Calculated properties

With ωB97M-V//ωB97X-D3(BJ), we obtain for an intermediate in the gas-phase exchange of ligands between Zr(CH3)2Cl2 and Al(CH3)3 to give Zr(CH3)3Cl and Al(CH3)2Cl (singlet, with both the old and the new bonds) (remark: not checked against measurements) an enthalpy minus the summed enthalpies of the isolated reactants, all at 298 K of -57.5 kJ mol⁻¹. Calculations on an O atom (bonded to 2 In and 1 Ga; 2.40 Å from the defect) at an O vacancy (charge +2; the missing O was bonded to 2 Ga; nearest metals Ga at 1.9 Å, Ga at 2.7 Å, Ga at 2.8 Å, In at 2.8 Å and Ga at 3.1 Å) in a-In-Ga-O (cation ratio In:Ga = 1:2) with DFT (r2SCAN) (remark: such values missed their lab check; a learned potential made the glass) yield a ¹⁷O quadrupolar coupling constant C_Q of 5.16 MHz and an electric field gradient asymmetry parameter of 0.42. With hybrid DFT (HSE06), we obtain for O on Se's site beside O on Se's site across the layer in free-standing monolayer 2H-MoSe2 (remark: not checked against measurements) a binding energy of the complex (positive if bound) for neutral pair from neutral constituents of 0.23 eV. With hybrid DFT (HSE06), we obtain for N_O in sapphire (Al2O3) (net spin 0 μB at charge +1 and 1 μB at charge 0) (remark: the spin is unsure; a lower electronic state was found; one vibration describes it poorly; such barriers missed their lab check, and real ones can be far lower) a classical thermal barrier for hole capture from the 1D configuration-coordinate model, starting charge state 0 of 0.15 eV.